amorphous Hf25.9Al14.6O30.9N28.5 / r2SCAN meta-GGA (remark: a learned potential made the glass) / total dielectric constant (electronic + ionic): 19.074
amorphous S0.76Si0.24 / r2SCAN meta-GGA (remark: a learned potential made the glass) / total dielectric constant (electronic + ionic): 4.566
amorphous In60Zn21Hf19 oxide / r2SCAN meta-GGA (remark: a learned potential made the glass) / total dielectric constant (electronic + ionic): 15.923
amorphous Si74H19O7 at 2.153 g/cm³ / r2SCAN meta-GGA (remark: a learned potential made the glass) / total dielectric constant (electronic + ionic): 12.537
amorphous Nb76Hf24 oxide / r2SCAN meta-GGA (remark: a learned potential made the glass) / total dielectric constant (electronic + ionic): 19.308
amorphous Ta0.59Nb0.41Ox / r2SCAN meta-GGA (remark: a learned potential made the glass) / total dielectric constant (electronic + ionic): 20.484
amorphous indium zinc oxide (Zn/(In+Zn) = 0.12) / r2SCAN meta-GGA (remark: a learned potential made the glass) / total dielectric constant (electronic + ionic): 15.670
amorphous Zr90Hf10 oxynitride with 9% N / r2SCAN meta-GGA (remark: a learned potential made the glass) / total dielectric constant (electronic + ionic): 23.163